Calculated properties

According to r2SCAN+rVV10, the β-Si3N4(0001) surface with NH2 and NH densities of 6.0 and 6.0 per nm², after 1.3 HCl per nm² were adsorbed (1.50 nm² cell) (remark: from a provisional projection) has a mean ICOHP per H–N bond, added H with 1 N neighbours of -8.48 eV and a mean BO(H–N) by ICOBI, added H bonded to 1 N of 0.79.